{"formula": "IrSbSc", "sg": "F4̄3m", "xc": "r²SCAN", "ΔH_f [eV atom⁻¹]": -0.97}
{"formula": "P₆S₂Zn₁₁", "sg": "I4̄3m", "xc": "r²SCAN+rVV10", "ΔH_f [eV atom⁻¹]": -0.36}
{"formula": "Li₂MnO₆", "sg": "R3̄", "xc": "r²SCAN+U", "ΔH_f [eV atom⁻¹]": -1.19}
{"formula": "Pd3Te2", "sg": "P-421m", "xc": "r²SCAN", "ΔH_f [eV atom⁻¹]": -0.34}
{"formula": "MnN₅Y₄", "sg": "Pmmn", "xc": "r²SCAN", "ΔH_f [eV atom⁻¹]": -1.65}
{"formula": "Fe₉O₁₆V₃", "sg": "P1", "xc": "r²SCAN+U", "ΔH_f [eV atom⁻¹]": -1.83}
{"formula": "Ge₂In₂Te₅", "sg": "P312", "xc": "r²SCAN+rVV10", "ΔH_f [eV atom⁻¹]": -0.20}
{"formula": "BiCoO₆SbSr", "sg": "Pc", "xc": "r²SCAN+U", "ΔH_f [eV atom⁻¹]": -1.91}